amorphous In-Ga-Zn oxide (In:Ga:Zn = 2:2:1), Ga atom (bonded to 5 O; 2.74 Å from the defect) at interstitial H (charge -1; as H on metal; nearest metals Ga at 1.6 Å, In at 1.9 Å, Ga at 2.7 Å, Zn at 3.1 Å and Ga at 3.2 Å) by DFT-r2SCAN (remark: such values missed their lab check; a learned potential made the glass; usually not the lowest form at this charge) => quadrupole coupling C_Q of ⁷¹Ga -16.9 MHz, field-gradient asymmetry η 0.59
non-crystalline Ga2O3, Ga atom (bonded to 4 O at 1.84 to 1.90 Å) (the higher in coupling of 2 such), pristine, quenched model 4 by r2SCAN with semicore states (remark: such values missed their lab check; a learned potential made the glass; the sign means little, as η is near 1) => quadrupole coupling C_Q of ⁷¹Ga 16.2 MHz
amorphous In-Ga-Zn-O (In:Ga:Zn = 2:1:1), Ga atom (bonded to 4 O at 1.82 to 1.94 Å), pristine, quenched model 1 by r2SCAN with semicore states (remark: such values missed their lab check; a learned potential made the glass; the sign means little, as η is near 1) => quadrupole coupling C_Q of ⁷¹Ga -17.3 MHz
amorphous indium gallium oxide with an atomic In:Ga ratio of 1:2, Ga atom (bonded to 5 O; 3.72 Å from the defect) at an O vacancy holding two H (charge +2; as one H on metal and a hydroxyl; the missing O was bonded to 1 In and 2 Ga; nearest metals Ga at 1.8 Å, In at 2.1 Å, Ga at 2.2 Å, In at 3.3 Å and Ga at 3.6 Å) by LAK on r2SCAN geometries (remark: such values missed their lab check; a learned potential made the glass; the structure isn't a minimum in HSE06) => quadrupole coupling C_Q of ⁷¹Ga 11.0 MHz
non-crystalline InGaZnO4, Ga atom (bonded to 4 O; 3.86 Å from the defect) at interstitial H (charge -1; as H on metal; nearest metals Zn at 1.6 Å, Zn at 1.7 Å, Zn at 3.0 Å, Ga at 3.1 Å and Zn at 3.2 Å) by DFT-r2SCAN (remark: such values missed their lab check; a learned potential made the glass; usually not the lowest form at this charge) => quadrupole coupling C_Q of ⁷¹Ga -7.4 MHz, field-gradient asymmetry η 0.88
amorphous indium gallium oxide with an atomic In:Ga ratio of 1:5, Ga atom (bonded to 5 O; 2.91 Å from the defect) at interstitial H (charge +1; as a hydroxyl; nearest metals Ga at 2.4 Å, Ga at 2.6 Å, In at 2.7 Å, Ga at 2.9 Å and Ga at 3.6 Å) by HSE06 on r2SCAN geometries (remark: such values missed their lab check; a learned potential made the glass) => quadrupole coupling C_Q of ⁷¹Ga -20.6 MHz
amorphous indium gallium oxide with an atomic In:Ga ratio of 1:1, Ga atom (neighbours O at 1.87, 1.90, 1.91, 1.93 and 2.29 Å; nearest metal Ga at 3.10 Å; 3.94 Å from the defect) at an O vacancy (charge +2; the missing O was bonded to 1 In and 2 Ga; nearest metals In at 2.1 Å, Ga at 2.2 Å, Ga at 2.3 Å, Ga at 2.7 Å and Ga at 3.2 Å) by DFT-r2SCAN (remark: such values missed their lab check; a learned potential made the glass; includes a lasting rearrangement of the glass) => quadrupole coupling C_Q of ⁷¹Ga 25.3 MHz, field-gradient asymmetry η 0.39
amorphous In-Ga-Zn-O (In:Ga:Zn = 1:1:4), Ga atom (bonded to 4 O; 3.66 Å from the defect) at an O vacancy holding one H (charge +1; as H on metal; the missing O was bonded to 4 Zn; nearest metals Zn at 2.1 Å, Zn at 2.3 Å, Zn at 2.4 Å, Zn at 2.6 Å and Zn at 3.3 Å) by DFT-r2SCAN (remark: such values missed their lab check; a learned potential made the glass; includes a lasting rearrangement of the glass) => quadrupole coupling C_Q of ⁷¹Ga 24.3 MHz, field-gradient asymmetry η 0.65